When the reaction Al(acac)(CH3)2* → Al(CH3)2* + acac* on Rh(211) (acac: acetylacetonate) is calculated with rev-vdW-DF2 (remark: this method missed its lab check; only an estimate, as no saddle converged), the activation barrier from the adsorbed reactant is 0.69 eV and the energy of the transition state relative to the gas-phase reactant is -1.55 eV.

We ran r2SCAN+rVV10//rev-vdW-DF2 on the NH2NH* fragmentation step giving NH2* + NH* on an Ru(10-15) slab (remark: the same calculation in rev-vdW-DF2 missed its lab check) and found that its activation barrier from the adsorbed reactant is 0.71 eV.

When bromine loss from adsorbed MoBr4 (MoBr4* → MoBr3* + Br*) on the Mo/Si-terminated (110) slab of tetragonal MoSi2 is calculated with rev-vdW-DF2 (remark: this method missed its lab check), the activation barrier from the adsorbed reactant is 0.54 eV and the energy of the transition state relative to the gas-phase reactant is -4.92 eV.

We ran r2SCAN+rVV10//rev-vdW-DF2 on the dissociation of adsorbed SiH2F into adsorbed SiH2 and F on Si/Ti-terminated C54 TiSi2(131) (a < b < c setting) (remark: the same calculation in rev-vdW-DF2 missed its lab check) and found that its activation barrier from the adsorbed reactant is 0.09 eV.

When the reaction SiHI2* → SiI2* + H* on Si-terminated ZrSi2(021) (axes c < a < b) is calculated with optB88-vdW//rev-vdW-DF2 (remark: the same calculation in rev-vdW-DF2 missed its lab check), the activation barrier from the adsorbed reactant is 0.49 eV.

We ran rev-vdW-DF2 on dissociation of adsorbed TiF2 into adsorbed TiF and an adsorbed F atom on Al-terminated γ-TiAl(110) (remark: this method missed its lab check) and found that its activation barrier from the adsorbed reactant is 1.14 eV.

We ran r2SCAN+rVV10//rev-vdW-DF2 on the reaction H2* → 2 H* on Ni/Si-terminated NiSi(111) precovered with 10.4 Si per nm² (1.16 nm² cell) (remark: the same calculation in rev-vdW-DF2 missed its lab check on clean surfaces' barriers) and found that its activation barrier from the adsorbed reactant is 0.25 eV, its reverse activation barrier from the separately adsorbed products is 1.94 eV, its energy of the transition state relative to the gas-phase reactant is 0.18 eV and its energy of the transition state less that on the clean surface, both relative to the gas is 0.15 eV.

We ran RPBE//rev-vdW-DF2 on SiH3OC(CF3)(CHC(CF3)(O))* → hfac* + SiH3* on Ir(211) (hfac: hexafluoroacetylacetonate) (remark: it probably has a faster way to split; only an estimate, as no saddle converged; a reactant or product has no intact minimum; further bonds break past the saddle) and found that its activation barrier from the adsorbed reactant is 0.27 eV and its energy of the transition state relative to the gas-phase reactant is -0.49 eV.

When the decomposition of chemisorbed or physisorbed C2H5 to surface-bound C2H4 and H on Al/Ni-terminated NiAl(110) is calculated with rev-vdW-DF2 (remark: this method missed its lab check), the activation barrier from the adsorbed reactant is 0.78 eV.

We ran r2SCAN+rVV10//rev-vdW-DF2 on the decomposition of chemisorbed or physisorbed COOH to surface-bound CO2 and H on Co/Si-terminated CoSi(100) (remark: the same calculation in rev-vdW-DF2 missed its lab check; the slab's lower magnetic state isn't used) and found that its activation barrier from the adsorbed reactant is 1.28 eV.

When the H-loss step CNH2* → CNH* + H* on the ScSi(010) slab (Sc/Si-terminated, bulk cell edges c < a < b) is calculated with rev-vdW-DF2 (remark: this method missed its lab check; the program warned about an electronic state), the activation barrier from the adsorbed reactant is 0.89 eV.

When the reaction CH2OH* → HCHO* + H* on Si-terminated NbSi2(10-12) is calculated with rev-vdW-DF2 (remark: this method missed its lab check), the activation barrier from the adsorbed reactant is 0.77 eV.

We ran rev-vdW-DF2 on the reaction Ti(NH3)(Cp)* → Ti(NH2)(Cp)* + H* on N/Ti-terminated TiN(100) (remark: this method missed its lab check) and found that its activation barrier from the adsorbed reactant is 0.37 eV.

When the reaction Mo(N(CH3)2)* → Mo(CH3NCH2)* + H* on Mo/N-terminated β-Mo2N(001) is calculated with r2SCAN+rVV10//rev-vdW-DF2 (remark: the same calculation in rev-vdW-DF2 missed its lab check; the barrier may be too low, as DFT didn't follow the whole path), the activation barrier from the adsorbed reactant is 0.89 eV.

When the Si(CH3)3(OH)* fragmentation step giving Si(CH3)3* + OH* on an Mo(110) slab is calculated with rev-vdW-DF2 (remark: this method missed its lab check), the activation barrier from the adsorbed reactant is 0.51 eV and the energy of the transition state relative to the gas-phase reactant is -0.50 eV.

We ran optB88-vdW//rev-vdW-DF2 on the reaction C2H6* → C2H5* + H* on N-terminated ε-TaN(10-11) (remark: the same calculation in rev-vdW-DF2 missed its lab check) and found that its activation barrier from the adsorbed reactant is 0.39 eV and its energy of the transition state relative to the gas-phase reactant is -0.23 eV.

We ran rev-vdW-DF2 on the reaction SiHOCH3* → CH3O* + SiH* on Si-terminated HfSi(210) (axes b < c < a) (remark: this method missed its lab check) and found that its activation barrier from the adsorbed reactant is 0.41 eV.

We ran r2SCAN+rVV10//rev-vdW-DF2 on *SiF2CH3 → *CH3 + *SiF2 on the Si-terminated (111) facet of NiSi2 (remark: the same calculation in rev-vdW-DF2 missed its lab check) and found that its activation barrier from the adsorbed reactant is 1.59 eV.

We ran RPBE//rev-vdW-DF2 on NHN* dissociation to N2* + H* at the (111) surface of nickel and found that its activation barrier from the adsorbed reactant is 0.84 eV.

We ran optB88-vdW//rev-vdW-DF2 on the surface reaction C2(ad) → 2 C(ad) on the Al3Ta(110) slab terminated by Al atoms (remark: the same calculation in rev-vdW-DF2 missed its lab check; a much lower path may exist) and found that its activation barrier from the adsorbed reactant is 2.21 eV.

We ran RPBE//rev-vdW-DF2 on the surface reaction SiFI* → SiF* + I* on the Si-terminated PtSi(011) surface (axes b < a < c) and found that its activation barrier from the adsorbed reactant is 0.08 eV.

When the reaction chain-C6* → CCCC* + C2* on Ru/Si-terminated CsCl-type RuSi(110) (chain-C6: a chain of bare carbon atoms) is calculated with rev-vdW-DF2 (remark: this method missed its lab check; the surface itself rearranges; a much lower path may exist), the activation barrier from the adsorbed reactant is 1.93 eV.

When the surface reaction Al(CH3)2Cl(a) → Al(CH3)2(a) + Cl(a) on the Al termination of θ-CuAl2(001) in the presence of preadsorbed Cu (21.9 atoms per nm²) (cell cross-section 1.46 nm^2) is calculated with optB88-vdW//rev-vdW-DF2 (remark: the same calculation in rev-vdW-DF2 missed its lab check on clean surfaces' barriers; the surface itself rearranges; the layer rearranges into a lower form than its reference; an adsorbed state may be short-lived; it may split as it lands; the layer has a lower arrangement that the search missed; the barrier may be too high, as the path starts above the reactants' lowest state; counts from the reactant's rearranged layer; the top may be too high, as its layer is in a higher form than the reactant's; the layer is metastable), the activation barrier from the adsorbed reactant is 0.98 eV.

When the reaction tmeda* → CH3N(CH2)CH2CH2N(CH3)CH3* + H* on Si-terminated CoSi2(111) (tmeda: tetramethylethylenediamine) is calculated with optB88-vdW//rev-vdW-DF2 (remark: the same calculation in rev-vdW-DF2 missed its lab check), the activation barrier from the adsorbed reactant is 1.32 eV and the energy of the transition state relative to the gas-phase reactant is -0.38 eV.